DFT results

Crystal	Space group	Case	Functional	G0W0 electron effective mass along the lightest direction [m_e]	m_e* (G0W0, heaviest direction) [m_e]	Assured G0W0 electron DOS effective mass [m_e]	n-type Fermi surface complexity factor N_v*K* from G0W0	Assured n-type complexity factor calculated with G0W0
tetragonal GeHg2Te4	I-42m	start: r²SCAN, carriers: electrons	G0W0@r2SCAN	0.10	0.26	0.13	1	1